DFT results

Compound, Symmetry, System, Functional, Remark, Direct multiphonon capture cross-section at 300 K (hole capture at charge +1) [cm²], Direct multiphonon capture cross-section at 150 K (hole capture at charge +1) [cm²], Direct multiphonon capture cross-section at 450 K (hole capture at charge +1) [cm²], Direct multiphonon capture coefficient at 300 K (hole capture at charge +1) [cm³/s], Activation energy of the capture cross-section near 300 K (hole capture at charge +1) [eV]
monoclinic HfO2, P21/c, "C on O's site next to interstitial H, on the O site with 3 Hf neighbours at a mean 2.08 Å, net spin 1 μB at charge +2 and 0 μB at charge +1", HSE06 + one-dimensional multiphonon theory, "it has rearranged away from the named sites; one charge is never the lowest (negative U); the host also self-traps holes; such values missed their lab check badly, and real capture can be far faster", 5.8e-22, 1.4e-23, 7.3e-21, 3.8e-15, 0.16